vdW-DF run on PdCo2Ni (P21/m) (remark: doubtful: it includes the strain energy of another functional's geometry) finished: formation energy per atom = 0.10 eV atom⁻¹
PBE run on YPt2PbP (P4/nmm) finished: formation energy per atom = -0.61 eV atom⁻¹
vdW-DF-cx run on Sc2I3Br3 (R3) finished: formation energy per atom = -2.09 eV atom⁻¹
AM05 run on TaSiC2 (P63mc) (remark: doubtful: it includes the strain energy of another functional's geometry) finished: formation energy per atom = 0.13 eV atom⁻¹
PBEsol run on TaTiS2Se2, 2D sheet finished: formation energy per atom = -1.01 eV atom⁻¹
PBE run on wurtzite GeC (P63mc) finished: formation energy per atom = 0.38 eV atom⁻¹
MACE-MPA-0 (machine-learned potential) run on Pt2Ni2SiGe3 (Pm) finished: formation energy per atom = -0.44 eV atom⁻¹
PBE+U run on NiVOF5 (P32) finished: formation energy per atom = -2.59 eV atom⁻¹
PBE+D3(BJ) run on W2Re2Se7Te (P3m1) finished: formation energy per atom = -0.24 eV atom⁻¹
WC run on ScNbInC (P63mc) (remark: doubtful: it includes the strain energy of another functional's geometry) finished: formation energy per atom = -0.62 eV atom⁻¹
PBEsol run on CuSb4 (Ccce) finished: formation energy per atom = 0.13 eV atom⁻¹
PBE run on Ba2TiTaO6 (P4/mmm) finished: formation energy per atom = -3.05 eV atom⁻¹